Simulation summary

* MgIn2SiP4 (space group I-42m): DFT (r2SCAN) crystallographic density D_x 3.63 g/cc, decomposition energy ΔE_d (compound minus competing phases) 7 meV per atom, energy of cohesion 3.54 eV atom⁻¹
* Ba2Cu2USe5 (space group C2/m): r2SCAN+rVV10 total magnetic moment per atom 0.20 μ_B/atom
* NaCdOF (space group P4/mmm, no. 123): DFT (r2SCAN) total magnetic moment per atom 0.00 μ_B/atom
* SrWO4 (space group I41/amd, no. 141): hybrid DFT (HSE06) total magnetic moment per atom 0.00 μ_B/atom